* ilmenite-type ZnTiO3 [R-3], +2% biaxial strain in the (0001) plane: DFT (r2SCAN) total energy per atom referenced to zero strain 10.49 meV/atom, avg. in-plane stress (+ = tension) 8.216 GPa
* orthorhombic TiBaO3, [010]–[100] shear strain: +3%: vdW-DF-C09 total energy per atom referenced to zero strain 4.681 meV/atom, τ_shear 3.899 GPa
* Zn4MgSe4Te [Imm2], -1.2% equibiaxial strain in (001): DFT (r2SCAN) total energy per atom referenced to zero strain 1.649 meV/atom, avg. in-plane stress (+ = tension) -0.874 GPa
* 27H-SiC, uniaxial strain ε = +0.5% along [11-20]: MACE-MPA-0 (machine-learned potential) total energy per atom referenced to zero strain 0.333 meV/atom, uniaxial tensile stress (negative in compression) 2.019 GPa
* beta-V2Mg2O7, (001) in-plane biaxial strain of +3%, no out-of-plane cell relaxation: DFT (r2SCAN) total energy per atom referenced to zero strain 14.14 meV/atom, avg. in-plane stress (+ = tension) 5.660 GPa
* Al4GaAs5 [I-4m2], uniaxial strain ε = +2% along [110]: GFN1-xTB (tight binding) total energy per atom referenced to zero strain 1.420 meV/atom, uniaxial tensile stress (negative in compression) 1.068 GPa
* 2H-AlCuO2, +0.5% equibiaxial strain in (10-10): AM05 total energy per atom referenced to zero strain 0.733 meV/atom, avg. in-plane stress (+ = tension) 2.311 GPa
* Bi2AgS3Cl [P2_1/m], +2% equibiaxial strain in (001): DFT (PBEsol) total energy per atom referenced to zero strain 2.769 meV/atom, avg. in-plane stress (+ = tension) 1.018 GPa
* Al3PtNi2 [P3m1], -0.5% equibiaxial strain in (10-10): PET-MAD-S 1.6 (machine-learned potential) total energy per atom referenced to zero strain 0.560 meV/atom, avg. in-plane stress (+ = tension) -1.343 GPa
* GaAl5N5As [P1], +2.4% equibiaxial strain in (001): r2SCAN+D3(BJ)-ATM total energy per atom referenced to zero strain 12.67 meV/atom, avg. in-plane stress (+ = tension) 6.839 GPa
* Hf2SSe3 [P3m1], -3% equibiaxial strain in (0001): rev-vdW-DF2 total energy per atom referenced to zero strain 20.38 meV/atom, avg. in-plane stress (+ = tension) -4.461 GPa
* AlPd2Y [P6_3/mmc], +2% equibiaxial strain in (0001): DFT (r2SCAN) (remark: doubtful) total energy per atom referenced to zero strain 8.498 meV/atom
* Nb6Mg3O11 [P-3m1], -0.75% equibiaxial strain in (10-10): PET-OMat-S (machine-learned potential) total energy per atom referenced to zero strain 1.352 meV/atom, avg. in-plane stress (+ = tension) -2.415 GPa
* KSbF6 [Fm-3m], uniaxially strained by +1.5% along [001], zero transverse strain: PET-MAD-S 1.6+D3(BJ) (machine-learned potential) total energy per atom referenced to zero strain 0.811 meV/atom, uniaxial tensile stress (negative in compression) 0.721 GPa
* Ba2HfZrF12 [C222], +1.5% biaxial strain in the (100) plane, other dimensions held: DFT (PBEsol) (remark: doubtful: two programs disagree under PBEsol) total energy per atom referenced to zero strain 2.942 meV/atom
* Rh2CoSe4 [C2/m], [001]–[010] shear strain: +1.8%: SevenNet-0 (machine-learned potential) total energy per atom referenced to zero strain 0.498 meV/atom, τ_shear 0.495 GPa
* Nb12TiTa2 [I4/m], uniaxially strained by -2.25% along [001], zero transverse strain: PET-MAD-S 1.6 (machine-learned potential) total energy per atom referenced to zero strain 4.186 meV/atom, uniaxial tensile stress (negative in compression) -3.358 GPa
* Zn3Cd2S2Te3 [R3m], -2% equibiaxial strain in (0001): PET-OMat-S+D3(BJ) (machine-learned potential) total energy per atom referenced to zero strain 5.826 meV/atom, avg. in-plane stress (+ = tension) -1.803 GPa
* Al4CuCo2Ru [I4/mmm], (001) in-plane biaxial strain of +1.5%, no out-of-plane cell relaxation: DFT (r2SCAN) (remark: doubtful) total energy per atom referenced to zero strain 6.979 meV/atom
* In2Sn7 [P-31m], +1% biaxial strain in the (0001) plane: DFT (PBEsol) (remark: doubtful) total energy per atom referenced to zero strain 2.099 meV/atom
* Ru4RhHf5 [P4/mmm], -1% equibiaxial strain in (001): DFT (PBEsol) total energy per atom referenced to zero strain 4.515 meV/atom, avg. in-plane stress (+ = tension) -4.080 GPa
* Ba2In2O5 [Ima2], -0.5% biaxial strain in the (001) plane: DFT (r2SCAN) total energy per atom referenced to zero strain 0.602 meV/atom, avg. in-plane stress (+ = tension) -0.949 GPa
* corundum-type Ta2Mg4O9, +1.5% equibiaxial strain in (0001): DFT (r2SCAN) total energy per atom referenced to zero strain 5.118 meV/atom, avg. in-plane stress (+ = tension) 5.335 GPa
* Cs3KRb2O6 [Imm2], +1.2% biaxial strain in the (001) plane: SevenNet-l3i5 (machine-learned potential) total energy per atom referenced to zero strain 1.069 meV/atom, avg. in-plane stress (+ = tension) 0.556 GPa